a collision-limit estimate on r²SCAN-D4//PBE0-D3(BJ) run on gas-phase reaction Pb(OEt)2 → Pb(OEt) + OEt (remark: not checked against measurements) finished: log10 of an upper bound on the high-pressure rate constant in s⁻¹ (200 °C) = -8.8, log10 of an upper bound on the high-pressure rate constant in s⁻¹ (300 °C) = -3.7, log10 of an upper bound on the high-pressure rate constant in s⁻¹ (400 °C) = -0.2